tetragonal CeOsSi3 (I4mm, #107) | DFT (PBE) | V/N: 17.7 Å^3/atom
monoclinic Na3FeF5 (C2/c, #15) | r2SCAN+U (remark: the magnetic order is undecided) | magnetic moment: 0.44 μ_B/atom
hexagonal CsTc3Te3 (P6_3/m, #176) | DFT (PBEsol) (remark: the magnetic order is undecided) | maximum magnetic moment on an individual atom: 0.52 μB | magnetic polarization J: 0.11 T | magnitude of the spin polarization at the Fermi level: 33 % | ferromagnetic stabilization energy relative to the lowest competing magnetic order: 0.0 meV per magnetic atom
MgSeO3·6H2O (R3) | r2SCAN+rVV10 | volumetric mass density: 2.25 g/cc | decomposition energy (negative if stable): 15 meV atom⁻¹ | E_coh: 3.76 eV atom⁻¹ [experimental value: density = 2.09 g/cm³ (hexagonal, 298 K)]